Calculated properties

Crystal  Case  Method  Remark  ¹⁷O quadrupole coupling C_Q (eQV_zz/h) [MHz]  EFG asymmetry parameter η
amorphous InGaZnO4 quenched at 3 K/ps  O atom (bonded to 2 Ga and 1 Zn; 3.92 Å from the defect) at an O vacancy holding one H (charge +1; as H on metal; the missing O was bonded to 2 In and 1 Zn; nearest metals Zn at 2.1 Å, In at 2.1 Å, In at 2.1 Å, Ga at 3.0 Å and Zn at 3.5 Å)  r²SCAN  such values missed their lab check; a learned potential made the glass; the sign means little, as η is near 1  4.79  0.96